Computed values

hexagonal Be2Ca3Si4 (No. 189) | r2SCAN | net magnetic moment μ: 0.00 μB per atom
Cs2LiLuCl6 (Fm-3m) | HSE06 | net magnetic moment μ: 0.00 μB per atom
triclinic Nb2Se9 (No. 2) | r²SCAN+rVV10 | net magnetic moment μ: 0.00 μB per atom
orthorhombic GaFe2YC (No. 63) | r2SCAN | net magnetic moment μ: 0.00 μB per atom
orthorhombic CuCa2Si3 (No. 69) | r2SCAN | net magnetic moment μ: 0.00 μB per atom
trigonal Rh6NbMg5 (No. 164) | r2SCAN | net magnetic moment μ: 0.00 μB per atom
Li2SrP2 (I4/mmm) | r2SCAN | net magnetic moment μ: 0.00 μB per atom
α-HgS | r²SCAN+D4 | net magnetic moment μ: 0.00 μB per atom
triclinic BiAu3N20O56 (No. 2) | HSE06+D3 | net magnetic moment μ: 0.00 μB per atom
Sr5Ga6O14 (P21/c) | HSE06 | net magnetic moment μ: 0.00 μB per atom
cubic AlGd3 (No. 221) | r2SCAN | net magnetic moment μ: 5.79 μB per atom
La6MoO12 (R-3) | HSE06 | net magnetic moment μ: 0.00 μB per atom
tetragonal PbCuAs (No. 129) | r2SCAN | net magnetic moment μ: 0.00 μB per atom
orthorhombic WO2F2 (No. 26) | HSE06+D3 | net magnetic moment μ: 0.00 μB per atom
orthorhombic CrO2 (No. 62) | r2SCAN | net magnetic moment μ: 0.67 μB per atom; vs observed: CrO2 (P42/mnm): saturation moment per atom 0.677 μB (extrapolated to 0 K)
BaHfF6 (Cmme) | r2SCAN | net magnetic moment μ: 0.00 μB per atom